W₂C(010) grown on rhombohedral LaAlO₃(0001) by r2SCAN+rVV10 (remark: this method failed a lab check: work of separation) => work per unit area to separate the interface into two free surfaces 1.97 J m-2
Pd₇Se₄(010) grown on cubic GeTe(110) by r2SCAN+rVV10 (remark: this method failed a lab check: work of separation) => work per unit area to separate the interface into two free surfaces 1.37 J m-2
I41/amd Sn(100) on Cmc21 Si2N2O(100) by r2SCAN+rVV10 (remark: this method failed a lab check: work of separation) => work per unit area to separate the interface into two free surfaces 1.49 J m-2
TaP(001) grown on RhSi(100) by r2SCAN+rVV10 (remark: the work of separation and contact potential missed their lab checks) => work per unit area to separate the interface into two free surfaces 2.99 J m-2, ΔΦ (TaP relative to RhSi) -0.15 eV
hexagonal GaN(0001)A grown on BP(111)B by r2SCAN+rVV10 => work per unit area to separate the interface into two free surfaces 4.55 J m-2, closest atomic contact across the interface 1.69 Å, interfacial dipole shift -1.67 eV
NbAs(001) grown on SrGd₂O₄(001) by r2SCAN+rVV10 (remark: this method failed a lab check: work of separation) => work per unit area to separate the interface into two free surfaces 0.93 J m-2
NbAs(001) grown on TiO₂(112) [I4₁/amd] by r2SCAN+rVV10 (remark: this method failed a lab check: work of separation) => work per unit area to separate the interface into two free surfaces 0.56 J m-2
Mo₂C(010) grown on cubic CdS(110) by r2SCAN+rVV10 (remark: this method failed a lab check: work of separation) => work per unit area to separate the interface into two free surfaces 1.79 J m-2
Pd₂Si(101̄0) grown on CaZnF₄(101) by r2SCAN+rVV10 (remark: this method failed a lab check: work of separation) => work per unit area to separate the interface into two free surfaces 0.96 J m-2
Pd₂Si(101̄0) grown on triclinic HfZrO₄(101) [baddeleyite (-101)] by r2SCAN+rVV10 (remark: this method failed a lab check: work of separation) => work per unit area to separate the interface into two free surfaces 1.40 J m-2
ZnGa₂O₄(100) grown on orthorhombic CsPbBr₃(010) by r2SCAN+rVV10 => work per unit area to separate the interface into two free surfaces 0.95 J m-2, interfacial dipole shift -1.50 eV
K₃Sb(0001) grown on 4H SiC(0001)A by r2SCAN+rVV10 => work per unit area to separate the interface into two free surfaces 0.90 J m-2, closest atomic contact across the interface 2.32 Å, interfacial dipole shift -4.56 eV
rhombohedral LaAlO₃(011̄2) grown on PbTe(100) by r2SCAN+rVV10 => work per unit area to separate the interface into two free surfaces 0.52 J m-2, interfacial dipole shift -1.52 eV
MoN(101̄0) grown on Ca(100) by r2SCAN+rVV10 (remark: the work of separation and contact potential missed their lab checks) => work per unit area to separate the interface into two free surfaces 1.97 J m-2
TaAs(001) grown on MgMoO₄(110) by r2SCAN+rVV10 (remark: this method failed a lab check: work of separation) => work per unit area to separate the interface into two free surfaces 0.35 J m-2
Sn(101) grown on W₂C(010) by r2SCAN+rVV10 => work per unit area to separate the interface into two free surfaces 2.76 J m-2, closest atomic contact across the interface 2.39 Å, ΔΦ (Sn relative to W₂C) -0.40 eV
Na₂Se(111) grown on KMgH₃(100) by r2SCAN+rVV10 => work per unit area to separate the interface into two free surfaces 0.56 J m-2, interfacial dipole shift -0.75 eV
MgS(100) grown on Ba₂BiSbO₆(011̄2) by r2SCAN+rVV10 => work per unit area to separate the interface into two free surfaces 0.94 J m-2, interfacial dipole shift 0.59 eV
PbSe(110) grown on cubic C(110) by r2SCAN+rVV10 => work per unit area to separate the interface into two free surfaces 1.25 J m-2, interfacial dipole shift -0.68 eV
Cu(001)/Si₃N₄(101̄0) (α-silicon nitride type) stack by r2SCAN+rVV10 (remark: this method failed its lab check) => reversible work per unit area to separate the interface into two free surfaces 1.75 J m-2, adhesion work (no more than twice the surface energy of the metal) 1.75 J m-2, angle of contact 98 deg
Fm-3m HfO2(111) on 6H SiC(0001)B by r2SCAN+rVV10 => work per unit area to separate the interface into two free surfaces 1.25 J m-2, closest atomic contact across the interface 1.69 Å, interfacial dipole shift -1.94 eV
Ag₂O(100) grown on Ag₃PS₄(100) by r2SCAN+rVV10 => work per unit area to separate the interface into two free surfaces 0.86 J m-2, interfacial dipole shift 0.65 eV
Al(001)/γ-LiAlO2-type LiAlO₂(100) stack by r2SCAN+rVV10 (remark: this method failed a lab check: a work of adhesion's change between two substrates) => reversible work per unit area to separate the interface into two free surfaces 0.90 J m-2, adhesion work (no more than twice the surface energy of the metal) 0.90 J m-2, angle of contact 104 deg
Ta(100) grown on NbP(001) by r2SCAN+rVV10 (remark: the work of separation and contact potential missed their lab checks) => work per unit area to separate the interface into two free surfaces 4.97 J m-2, ΔΦ (Ta relative to NbP) -0.69 eV